{"formula": "the reaction Ir(EtCp)(cod)* → Ir(cyclo[C(CHCH3)CHCHCHCH])(cod)* + H* on Ir(111) precovered with 7.4 O per nm²", "case": "1.61 nm² cell, cod: 1,5-cyclooctadiene", "xc": "harmonic transition-state theory on optB88-vdW//rev-vdW-DF2", "remark": "the same calculation in rev-vdW-DF2 missed its lab check on clean surfaces' barriers; includes a transfer of charge that depends on the cell, and is probably overstated; may be too fast, as any rise to the separated fragments isn't counted", "log10(k_f/s⁻¹) at 200 °C": 0.0, "log10(k_f/s⁻¹) at 300 °C": 2.2, "log10(k_f/s⁻¹) at 400 °C": 3.8}